First-principles data

r2SCAN+rVV10 run on interstitial O atom close to the interface of amorphous HfO2 with single-layer WSe2, 0.2 Å into the monolayer WSe2 from interface 1, bonded to 1 Hf + 1 Se at charge 0, bonded to 3 Hf at charge -2 (remark: one site in one model; the defect moves or rebonds away from this site; not converged with the cell's size; its depth differs with its charge; the same calculation in HSE06 missed its lab check) finished: effective correlation energy U_eff at charge state -1 = -2.52 eV
DFT-r2SCAN run on interstitial oxygen in amorphous In2O3, at the position where it settles into a peroxide moiety at charge 0, one O bridging In atoms at 2.12 and 2.20 Å, the other bridging In atoms at 2.17 and 2.21 Å (remark: a learned potential made the glass; not checked against measurements, and a related check on crystals missed; a single hole may be bound too weakly; one site in one model; includes a lasting rearrangement of the glass) finished: effective electron–electron correlation energy U = -0.01 eV
DFT-r2SCAN run on C on Si's site near the interface of SiO2 on 4H-SiC(1-100), 0.3 Å into the amorphous SiO2 from interface 1, at a site bonded to 1 C + 3 O (remark: one site in one model; involves a charge that breaks a bond of the interface's own; the same calculation in HSE06 missed its lab check) finished: effective correlation energy U_eff at charge state 0 = 4.03 eV
DFT-r2SCAN run on Si vacancy near the interface of ZrO2/SiO2 on Si (001), in Si, 7.2 Å from interface 1 (upper Si(001) face in contact with SiO2), site coordinated by 4 Si (remark: one site in one model; a nearby site is lower; a lower state of another sort isn't counted; the defect moves or rebonds away from this site; the same calculation in HSE06 missed its lab check) finished: effective correlation energy U_eff at charge state 0 = 0.26 eV
DD-PBE0 run on substitutional nitrogen impurity (N_O) in an amorphous oxide of Ga and Zn in the atomic ratio 1:2, O site, originally CN = 3 with r(O–Ga) = 1.86, 1.88 Å and r(O–Zn) = 1.96 Å (remark: a learned potential made the glass; not checked against measurements, and a related check on crystals missed; a single hole may be bound too weakly; one site in one model) finished: effective electron–electron correlation energy U = 0.49 eV
DFT-r2SCAN run on an O vacancy near the interface of SiO2 on GaN(1-100), 3.9 Å into the amorphous SiO2 from interface 1, at a site bonded to 2 Si (remark: one site in one model; the same calculation in HSE06 missed its lab check) finished: effective correlation energy U_eff at charge state +1 = -0.90 eV
DFT-HSE06 run on a Ga vacancy near the interface of SiO2 on the polar faces of Al0.25Ga0.75N, 5.8 Å into the Al0.25Ga0.75N from interface 1, the metal face, (0001), of Al0.25Ga0.75N against SiO2, at a site bonded to 4 N (remark: one site in one model; the defect moves or rebonds away from this site; not converged with the cell's size; an unsure charge correction; a broken-symmetry spin state; this method missed its lab check) finished: effective correlation energy U_eff at charge state +2 = 0.58 eV
DFT-r2SCAN run on interstitial C near the interface of Al2O3 on 4H-SiC(0001), 3.1 Å into the amorphous Al2O3 from interface 1, the Si face, (0001), of 4H-SiC against Al2O3, bonded to 1 Al + 2 O at charge +2, bonded to 4 Al at charge -4 (remark: one site in one model; includes a wider rearrangement of the stack; the defect moves or rebonds away from this site; not converged with the cell's size; its depth differs with its charge; the same calculation in HSE06 missed its lab check) finished: effective correlation energy U_eff at charge state -3 = 1.13 eV
TASK run on an Al vacancy near the interface of pseudomorphic Al0.25Ga0.75N on GaN(0001), 1.0 Å into the Al0.25Ga0.75N from interface 2, the N face, (000-1), of GaN against Al0.25Ga0.75N, at a site bonded to 4 N (remark: one site in one model; the defect moves or rebonds away from this site; the same calculation in HSE06 missed its lab check) finished: effective correlation energy U_eff at charge state +3 = 1.38 eV
DFT-HSE06 run on interstitial Ag near the interface of amorphous HfO2 on amorphous InGaZn4O7, 3.7 Å into the amorphous InGaZn4O7 from interface 2, bonded to 4 O at charge +5, bonded to 3 O + 3 Zn at charge +1 (remark: one site in one model; includes a wider rearrangement of the stack; involves a charge at which the stack's own anions bond to each other; the defect moves or rebonds away from this site; its depth differs with its charge) finished: effective correlation energy U_eff at charge state +3 = 0.71 eV, effective correlation energy U_eff at charge state +2 = -0.81 eV
TASK run on O vacancy close to the Ge(001)/SiO2 interface, 0.4 Å on the Ge side of interface 2, site bonded to 2 Ge atoms (remark: one site in one model; the same calculation in HSE06 missed its lab check) finished: effective correlation energy U_eff at charge state -1 = -1.35 eV
DFT-r2SCAN run on H interstitial near the interface of fully strained In0.5Ga0.5As on InP(001), d = 7.0 Å from interface 1 into InP, 1 P bond(s) for q = +1, 1 In bond(s) for q = -1 (remark: one site in one model; its depth differs with its charge; the same calculation in HSE06 missed its lab check) finished: effective correlation energy U_eff at charge state 0 = -0.58 eV